Crystal	Symmetry	Case	Functional	Remark	Result
tetragonal ordered Sn0.5Ge0.5O	P4/nmm, tetragonal	biaxially strained by -0.8% in the (001) plane	LDA	-	hole effective mass (harmonic mean over directions) 1.154 mₑ; elastic strain energy 1.536 meV/atom; average in-plane normal stress (+ tensile, − compressive) -1.979 GPa
trigonal HfPtS4	P3m1, trigonal	-	rev-vdW-DF2	-	hole effective mass (harmonic mean over directions) 1.157 mₑ; Hill-averaged shear modulus GH 25.27 GPa; Young's modulus (Voigt–Reuss–Hill average) 63.20 GPa; elastic stiffness coefficient c11 156.3 GPa; elastic stiffness coefficient c12 40.41 GPa
trigonal Cd3S2Se	P31m, trigonal	-	r²SCAN	-	hole effective mass (harmonic mean over directions) 0.354 mₑ
γ-Si3N4	Fd-3m	-	PBEsol	doubtful	hole effective mass (harmonic mean over directions) 0.784 mₑ
monoclinic Al2TaPO8	P2, monoclinic	-	PBEsol	-	hole effective mass (harmonic mean over directions) 1.761 mₑ
tetragonal SrPbHf2O6	P4/mmm, tetragonal	-	PBE	doubtful	hole effective mass (harmonic mean over directions) 1.562 mₑ
orthorhombic Al5NP4	Imm2, orthorhombic	uniaxial strain ∥ [010]: -1.6%	PBE	-	hole effective mass (harmonic mean over directions) 0.437 mₑ; elastic strain energy 2.217 meV/atom; axial stress under uniaxial loading (tensile positive) -2.410 GPa
double perovskite MgPb2TeO6	Fm-3m, cubic	-	r²SCAN	doubtful	hole effective mass (harmonic mean over directions) 0.969 mₑ
trigonal B3PSb2	P3m1, trigonal	biaxially strained by +2% in the (0001) plane	r²SCAN	-	hole effective mass (harmonic mean over directions) 0.208 mₑ; elastic strain energy 11.44 meV/atom; average in-plane normal stress (+ tensile, − compressive) 5.524 GPa
HgZn3Se2Te2	Pmm2	+0.5% uniaxial strain along [100]	PBEsol+D3(BJ)	-	hole effective mass (harmonic mean over directions) 0.097 mₑ
rhombohedral Li2BiNbO6	R3, rhombohedral	biaxially strained by +1% in the (10-10) plane	PBE	doubtful	hole effective mass (harmonic mean over directions) 2.447 mₑ
SrFBr	P4/nmm	on the lattice of SrFCl	rev-vdW-DF2	-	hole effective mass (harmonic mean over directions) 1.023 mₑ